Formula  System  Method  Remark  net per-cycle Mo growth at 200 °C [atoms/nm²]  net per-cycle Si growth at 200 °C [atoms/nm²]  net per-cycle Mo growth at 300 °C [atoms/nm²]  net per-cycle Si growth at 300 °C [atoms/nm²]  net per-cycle Mo growth at 400 °C [atoms/nm²]  net per-cycle Si growth at 400 °C [atoms/nm²]
thermal ALD of MoSi2 on Mo/Si-terminated tetragonal MoSi2(110) from Mo(C6H6)2, then SiH3Cl  doses: 10 Pa for 2 s then 100 Pa for 10 s, with 5 s purges  a mean-field microkinetic model on r2SCAN+rVV10//rev-vdW-DF2 (worse than guessing on published processes)  this model missed its lab check; the model has no sink for the precursor's carbon, so any that stays limits growth; no growth of MoSi2, with solid SiC favoured; that may be false, as this functional puts deposition too far uphill  0.0069  0.014  0.00  0.00  0.00  0.00